First-principles data

HSE06 on r2SCAN geometries predicts that an Sn atom dissolved interstitially in amorphous SiOCN with 11% H content (charge q = +2, E$_{F}$ − E$_{VBM}$ = E$_{g}$/2, mean of the per-cell minimum-energy sites) (remark: not checked against measurements; the glass is a bond-switching model) has a solution energy (against a free Sn atom) of 0.06 eV. PBEsol on rescaled r2SCAN geometries predicts that Ar trapped at a vacancy of Al in AuAl2 (space group Fm-3m) (Ar next to 4 Au and 6 Al, including the vacancy's formation, Ar taken from Ar gas, removed Al referred to the pure element) (remark: not checked against measurements) has a solution energy (without zero-point energy) of 5.23 eV and a solution energy (with zero-point energy from r2SCAN) of 5.25 eV. RPBE on r2SCAN geometries gives substitutional iridium on the ruthenium site (Ir$_\text{Ru}$) in cubic RuAl (ruthenium aluminide) (space group Pm-3m, #221) (chemical potentials bounded by the elemental phases or spontaneous vacancy formation, competing compounds not considered) (remark: not checked against measurements) a solution energy (Ru-rich, Ir from bulk Ir) of -0.82 eV and a solution energy (Al-rich, Ir from bulk Ir) of -2.09 eV. r²SCAN gives interstitial Na in amorphous Ni$_{50}$Zr$_{50}$ (initially placed in the largest voids and relaxed, averaged over sites) (remark: not checked against measurements; a learned potential made the glass) a solution energy (against bulk Na) of 2.12 eV. PBEsol on r2SCAN geometries gives substitutional osmium on the carbon site (Os$_\text{C}$) in cubic HfC (hafnium carbide) (space group Fm-3m, #225) (chemical potentials bounded by the elemental phases or spontaneous vacancy formation, competing compounds not considered) (remark: not checked against measurements) a solution energy (Hf-rich, Os from bulk Os) of 6.75 eV and a solution energy (C-rich, Os from bulk Os) of 7.97 eV. RPBE on r2SCAN geometries predicts that interstitial Zr in amorphous Ti$_{42}$Si$_{8}$N$_{50}$ (initially placed in the largest voids and relaxed, averaged over sites) (remark: not checked against measurements; a learned potential made the glass) has a solution energy (against bulk Zr) of -1.29 eV. RPBE on r2SCAN geometries predicts that substitutional silicon on the tantalum site (Si$_\text{Ta}$) in hexagonal TaN (tantalum nitride) (space group P-62m, #189) (most favorable crystallographically distinct site, rich conditions limited only by the pure elements or spontaneous vacancies, no other intermetallics or compounds included) (remark: not checked against measurements; may not be converged with the cell's size) has a solution energy (Ta-rich, Si from bulk Si) of 2.63 eV and a solution energy (N-rich, Si from bulk Si) of 0.66 eV. r2SCAN+rVV10 on rescaled r2SCAN geometries predicts that C trapped at a vacancy of N in Ta4N3 (space group I4/mmm) (the lowest of the inequivalent N sites, C next to 6 Ta, including the vacancy's formation, C taken from CH4 with release of H2, removed N referred to the pure element) (remark: not checked against measurements) has a solution energy (without zero-point energy) of 2.23 eV and a solution energy (with zero-point energy from r2SCAN) of 1.69 eV. RPBE on r2SCAN geometries predicts that Cd on Nb's site in Nb4N3 (space group I4/mmm) (the lowest of the inequivalent sites) (remark: not checked against measurements) has a solution energy (against bulk Cd and bulk Nb) of 3.32 eV. RPBE on r2SCAN geometries predicts that an extra B atom in amorphous W39Si23N38 (relaxed from the largest voids, mean over sites) (remark: not checked against measurements; a learned potential made the glass) has a solution energy (against bulk B) of -0.04 eV. r2SCAN+rVV10 on rescaled r2SCAN geometries predicts that Br trapped at a vacancy of N in Ta2N (space group P-31m) (the lowest of the inequivalent N sites, Br next to 6 Ta and 3 N, including the vacancy's formation, Br taken from HBr with release of H2, removed N referred to the pure element) (remark: not checked against measurements) has a solution energy (without zero-point energy) of 9.17 eV and a solution energy (with zero-point energy from r2SCAN) of 9.19 eV. r²SCAN gives interstitial Ir in amorphous CaMgSi$_{2}$O$_{6}$ (charge q = +2, E$_{F}$ − E$_{VBM}$ = E$_{g}$/2, mean of the per-cell minimum-energy sites) (remark: not checked against measurements; a learned potential made the glass) a solution energy (against bulk Ir) of 4.33 eV and a solution energy (against a free Ir atom) of -2.77 eV.